compound  space group  system  method  remark  isotropic ¹¹⁵In hyperfine coupling a [MHz]  axial ¹¹⁵In hyperfine coupling b (A∥ = a + 2b) [MHz]
bixbyite indium oxide  Ia-3, no. 206  Ir-on-In substitution, charge +2, spin 1, on the In site with 6 O at a mean 2.18 Å, about Ci symmetry, nucleus: In with 6 O at 2.10 to 2.41 Å, 3.39 Å from the atom with the most spin, mean of 2 alike  HSE06  the isotropic part lacks core polarization  36.7  4.07
zincblende indium phosphide  F-43m, no. 216  Pt-on-In substitution, charge +1, spin 1, about Cs symmetry, nucleus: In with 4 P at 2.55 to 2.60 Å, 4.13 Å from the atom with the most spin, mean of 2 alike  PBEsol on HSE06 geometries  the ground state is unsure; rough, as it's sensitive to the k-mesh; the isotropic part lacks core polarization  68.4  5.60